Computed values

Q: What does LAK on r2SCAN geometries give for substitutionally Ga-doped MgZnO2 (Pmc21, 6.25% of Zn sites, 1.3×10²¹ cm⁻³) (ordered alloy supercell, periodic charge-neutral doping, pristine r2SCAN lattice constants, SOC not included) (remark: not checked against measurements)?
A: The rms electron–impurity matrix element times supercell volume at momentum transfer 0.74 Å⁻¹, 1.26 eV from the band edge is 49 eV Å³.

Q: What does r2SCAN give for 4H-SiC (P63mc) with Pb on 2.78% of the Si sites (1.3×10²¹ cm⁻³) (periodic array of neutral dopants, site beside 4 C (hexagonal), at the undoped r2SCAN lattice, site symmetry 3m, no spin-orbit coupling) (remark: not checked against measurements; another form is close in energy, and other methods may prefer it)?
A: The rms electron–impurity matrix element times supercell volume at momentum transfer 0.79 Å⁻¹, 0.40 eV from the band edge is 18 eV Å³.

Q: What does LAK on r2SCAN geometries give for InSb (F-43m) with S replacing 6.25% of the Sb atoms (9.0×10²⁰ cm⁻³) (without spin-orbit coupling, r2SCAN+rVV10 cell size and shape kept as before doping, periodically spaced neutral dopants) (remark: not checked against measurements)?
A: The rms electron–impurity matrix element times supercell volume at momentum transfer 0.96 Å⁻¹, 0.72 eV from the band edge is 100 eV Å³.

Q: What does r2SCAN give for α-Ga2O3 (R-3c) with Ge on 1.56% of the Ga sites (6.5×10²⁰ cm⁻³) (periodic array of neutral dopants, at the undoped r2SCAN lattice, no spin-orbit coupling) (remark: not checked against measurements)?
A: The rms electron–impurity matrix element times supercell volume at momentum transfer 0.59 Å⁻¹, 1.04 eV from the band edge is 71 eV Å³.

Task: estimate the TASK on r2SCAN geometries result for monoclinic Ga2O3 (β phase, C2/m) with a substitutional B density of 6.3×10²⁰/cm³ (1.67% of the Ga lattice sites) (neutral dopant in a periodic supercell, site coordinated by 4 O, undoped r2SCAN lattice parameters, C_s site symmetry, without SOC) (remark: not checked against measurements; another form is close in energy, and other methods may prefer it).
Answer: rms electron–impurity matrix element times supercell volume at momentum transfer 0.56 Å⁻¹, 0.92 eV from the band edge 71 eV Å³

Q: What does HSE06 on r2SCAN+rVV10 geometries give for 2H-WSe2 (P63/mmc) with Br on 2.08% of the Se sites (6.7×10²⁰ cm⁻³) (bulk layered crystal, periodic array of neutral dopants, at the undoped r2SCAN+rVV10 lattice, no spin-orbit coupling) (remark: not checked against measurements; its carriers are neither clearly free nor bound)?
A: The rms electron–impurity matrix element times supercell volume at momentum transfer 0.64 Å⁻¹, 0.01 eV from the band edge is 55 eV Å³.

Task: estimate the LAK on r2SCAN geometries result for H-doped In2O3 (Ia-3, 4.8×10²⁰ cm⁻³, 1.04% of O sites substituted) (periodic neutral impurities, r2SCAN lattice of the undoped host, spin-orbit coupling neglected) (remark: not checked against measurements).
Answer: rms electron–impurity matrix element times supercell volume at momentum transfer 0.54 Å⁻¹, 0.99 eV from the band edge 150 eV Å³

Q: What does HSE06 on r2SCAN geometries give for beta-Ga2O3 (C2/m) containing 3.2×10²¹ yttrium atoms per cubic centimeter in place of 8.33% of its gallium atoms (periodic neutral impurity centers, 6 O in the first coordination shell, pristine r2SCAN lattice vectors, non-SOC calculation) (remark: not checked against measurements)?
A: The rms electron–impurity matrix element times supercell volume at momentum transfer 0.87 Å⁻¹, 1.74 eV from the band edge is 26 eV Å³.